Computed values

Within transition-state theory on rev-vdW-DF2//r2SCAN+rVV10, the reaction O-H* + Ru(dmpd)2 → O-Ru(dmpd)* + Hdmpd (Ru(dmpd)2 = bis(2,4-dimethylpentadienyl)ruthenium) at a full inhibitor layer of acetic acid (bound by AcOH + OH* → C2H3O2* + H2O; 3.4 per nm²), less one molecule per cell, on amorphous SiO2 with 4.1 OH per nm² (1.45 nm² cell, gas at 10 Pa) (remark: not checked against measurements; a lower path may exist; a spectator ligand has slipped on or left its metal; an unconfirmed saddle; one patch of a glass that a learned potential made; the separated products may be too high; the slab has a lower form; with estimated vibrations) is found to have a log10 of the site-normalised net rate (s⁻¹) at 150 °C, parallel reactions not considered of -18.8, a log10 of the site-normalised net rate (s⁻¹) at 250 °C, parallel reactions not considered of -15.5 and a log10 of the site-normalised net rate (s⁻¹) at 350 °C, parallel reactions not considered of -13.3.